DFT results

crystal; space group; case; method; remark; conduction band minimum below the vacuum level [eV]
CsKSe(110) surface; #216; thickness t = 11.3 Å; PBEsol; -; 1.6
Ga2AsSb(11-20) surface; #156; thickness t = 10.6 Å; HSE06; -; 3.8
Pb3S2Se; I4/mmm; (110) surface, 6.0 Å film; PBEsol; -; 3.0
GeSSe; P3m1; sheet, 2 layers; HSE06; doubtful: the step to a band edge, which was taken from another method's bands, may not hold here; 5.9